DFT results

compound; symmetry; case; theory; remark; result
a-SiO2 terminated by OH at an areal density of 4.1 nm⁻²; -; "band of the torsion of OH bonded to Si (mixed with the motion of the slab's own bonds; skeletal bend at Si bonded to four O; the higher in wavenumber of 2 such; one mode per cell) at the reacting site after the step O-H* + SiMe3(OEt) → O-SiMe2(OEt)* + CH4, computational cell 1.5 nm² in area"; DFT-PBEsol; "such values missed their lab check in r2SCAN+rVV10; one small patch, and a learned potential made the glass; the product may have lower forms; less sure, as it couples to atoms that were held"; band position (harmonic approximation) 845 cm-1
Ru(CH3NC(CH3)NCH2)(Me-amd) adsorbed on Ru(10-15); -; Me-amd: N,N'-dimethylacetamidinate; rev-vdW-DF2; -; "net QTAIM charge on the adsorbate -0.66 e; adsorption-induced work function shift Δφ for a surface area of 1.69 nm² per adsorbate -1.38 eV; top harmonic vibrational frequency of the adsorbed species 3062 cm-1"
TiSi; Pnma; Cd diffusing by the vacancy mechanism, on the Si site, paired with a V_Si, axes b < c < a, rich limits from the pure elements or spontaneous vacancy formation, competing phases ignored; PBEsol on r2SCAN geometries; "the same calculation in r2SCAN missed its lab check; an upper bound; diffusion in real samples may be far faster"; "Ea for diffusion, equilibrium cv, Ti-rich 4.25 eV; Ea for diffusion, equilibrium cv, Si-rich 5.96 eV"
amorphous gallium-zinc oxide (2:1 Ga:Zn); -; "Ga atom (bonded to 4 O; 3.52 Å from the defect) at an O vacancy holding two H (charge 0; as two H on metals; the missing O was bonded to 3 Ga; nearest metals Ga at 1.8 Å, Ga at 2.1 Å, Ga at 2.2 Å, Zn at 3.4 Å and Ga at 3.5 Å)"; HSE06 on r2SCAN geometries; "such values missed their lab check; a learned potential made the glass"; C_Q (e²qQ/h) of ⁷¹Ga 30.6 MHz